Computed values

When LuCr4C4 [#87] is calculated with GGA-PBEsol, the calculated bandgap energy is 0.00 eV.

We ran r²SCAN on Zr4GaSi [#97] (under 3 GPa) and found that its calculated bandgap energy is 0.00 eV.

When PNO2F6 [#12] (under 0.5 GPa) is calculated with HSE06+D3, the calculated bandgap energy is 5.79 eV.

When Lu8O8H7F [#160] is calculated with GGA-PBEsol, the calculated bandgap energy is 2.85 eV.